DFT results

The (0001) surface of MnCo3Ga2 (P-3m1) (ending in half a plane of Ga over Co and Ga) was studied in DFT (r2SCAN), where its displacement of surface gallium atoms away from the middle of the slab equals 0.01 Å.
Ca and V on each other's sites in CaO9V4 (P4/n, No. 85) (charge: 0) was studied in r2SCAN+U (remark: ends as another defect, in which an exchanged atom lies far from the site that it was given), where its formation energy of a close antisite pair equals 3.27 eV.
Within DFT (r2SCAN), the (11-21) surface of LaNiIn (P-62m) (ending in half a plane of NiIn over La) is found to have a vacuum work function of 3.42 eV.
Within r2SCAN with HSE06 band edges, Mg on La's site in La3CuGeS7 (P63) (remark: further charges may be stable) is found to have a (0/−1) acceptor level above the valence band of 0.63 eV and a (0/−1) acceptor level below the conduction band of 2.08 eV.